First-principles data

* fluorinated wurtzite ZnO(10-10), with 11.9 F per nm², surface Zn atom (bonded to 3 O and 2 F; 1.4 Å below the adsorbate-free surface's top heavy atom) beside intact adsorbed aniline, coverage 0.75 per nm²: r2SCAN ΔSCF on r2SCAN+rVV10 geometries (remark: its lab check passed, but had no case like this; the surface is metastable, as it has a lower form; a bond of the surface opens) E$_{B}$(Zn 2p3/2) − E$_{B}$(substrate Zn 2p3/2) 0.16 eV, initial-state part of BE(Zn 2p3/2) − BE(substrate Zn 2p3/2) -0.52 eV, Zn 2p3/2 core-level shift from the substrate line (final-state part only) 0.68 eV
* clean (100) surface of TiN, Zn atom (bonded to 2 C, and to N of the surface) of intact adsorbed ZnMe2, 0.86 nm⁻² coverage: r2SCAN ΔSCF on r2SCAN+rVV10 geometries (remark: not checked against measurements) core-level Zn 2p3/2 binding-energy shift (relative to Zn bonded to 2 C in gaseous ZnMe2, after adding the adsorbate-free surface's work function) -3.91 eV, initial-state part of the Zn 2p3/2 shift (relative to Zn bonded to 2 C in gaseous ZnMe2, after adding the adsorbate-free surface's work function) -0.77 eV, final-state (screening) part of the Zn 2p3/2 shift (relative to Zn bonded to 2 C in gaseous ZnMe2, after adding the adsorbate-free surface's work function) -3.14 eV